{"compound": "the aqueous cleavage of the Si-Si bond of SiH2(OH)-SiH2PH2 (a cluster model of phosphorus-doped silicon) by HF2⁻", "system": "3 further explicit waters, etchant at 1 mol/L, associative path", "method": "ωB97M-V/C-PCM//B3LYP-D4", "remark": "this method missed its lab check; the change with temperature is unreliable", "log10 of the Eyring rate per bond in s⁻¹ (80 °C, 1 mol/L of etchant)": 1.9}
{"compound": "the aqueous cleavage of the Si-Ge bond of Si(GeH3)2(OH)-GeH3 (a cluster model of SiGe) by HF", "system": "3 further explicit waters, etchant at 1 mol/L, associative path", "method": "ωB97M-V/C-PCM//B3LYP-D4", "remark": "this method missed its lab check; the change with temperature is unreliable; ωB97M-V's barriers for Ge and SiGe are far above those from measured etch rates", "log10 of the Eyring rate per bond in s⁻¹ (80 °C, 1 mol/L of etchant)": -1.3}